face-centered cubic Co, neutral C at an interstitial site, 27-atom simulation cell by PBEsol → density of states within about 0.4 eV of the Fermi energy 1.118 states/eV per atom, spin polarisation near the Fermi level -52.65 %, M_tot per cell 39.75 Bohr magnetons, highest spin magnetic moment among all atomic sites 1.684 Bohr magnetons
ordered Cs₀.₇₅Rb₀.₂₅H in Pm-3m by PBEsol → ε(0) 11.1
PbGa₂O₄ in Ama2 by PBE0@PBE → calculated bandgap energy 5.49 eV
(11-20)-oriented ordered In₀.₂₅Ga₀.₂₅Al₀.₅N surface in P3m1, 6.5 Å slab by PBE → specific surface energy 1.51 J/m2
GeSb₂S₂Te₂ in R3m by rev-vdW-DF2 → length of lattice vector a 4.076 angstrom, lattice parameter c 38.80 angstrom
(100)-oriented Fe₂Co surface in Fmmm, 4.2 Å slab by SevenNet-0 (machine-learned potential) → specific surface energy 2.32 J/m2
(001)-oriented rock-salt YSe surface in Fm-3m, 17.1 Å slab by PBE → workfunction 2.79 eV
PbSn₃O₄ in P4mm, two-dimensional structure, 1L by HSE06@PBE (remark: doubtful) → ionisation energy 5.38 eV
(001)-oriented Ni₃Al₄ surface in C2/m, 18.6 Å slab by PBEsol → average nearest-neighbor distance ⟨d_NN⟩ 2.424 angstrom, film thickness (nucleus to nucleus) 17.10 angstrom, separation of the closest pair of atoms 2.316 angstrom
ordered GaSe₀.₅S₀.₅ in P3m1, Sb replacing Se (site 4 of 4), substituted fraction x = 1/12 by PBE+D3(BJ) (remark: doubtful) → calculated maximum bandgap in the neighbourhood of the Fermi energy 0.281 eV
(001)-oriented beta-Ag₂Te surface, 3.9 Å slab by PBE → workfunction 4.06 eV
(110)-oriented Hf₂ZrCN₂ surface in I4mm, 6.8 Å slab by PBEsol → workfunction 2.70 eV